Computed values

- the aqueous cleavage of the Ti-O bond of Ti(OH)3-OTi(OH)3 (a cluster model of TiO2) by H2SO4, 3 further explicit waters, etchant at 1 mol/L, its parts already together, a path on which the metal first binds the new group: ωB97M-V/SMD//B3LYP-D4 (remark: this method missed its lab check; the change with temperature is unreliable; the metal has fewer neighbors than in many solids, so may react far more easily than its film; the metal may hold too few waters; ωB97M-V's barriers on metals are below measured ones; forms with a further bridge, which can be much lower, were left out) per-bond log10 TST rate (rate in s⁻¹) for 1 M preassociated etchant at T = 80 °C 7.0, ΔG‡ at 160 °C (maximum rise in G from the reactants or any prior minimum) 42.7 kJ/mol, per-bond log10 TST rate (rate in s⁻¹) for 1 M preassociated etchant at T = 160 °C 7.8
- beta-Si3N4 (space group #176), C substituting for Si paired with Ge substituting for Si, net magnetization 0 μB (q = -2), 1 μB (q = -3), metastable geometry for q = -2: HSE06 hybrid DFT (remark: one charge is never the lowest (negative U); from an extrapolated curve; such values missed their lab check) structural relaxation energy of the q = -3 state from the atomic positions of the q = -2 state 2.95 eV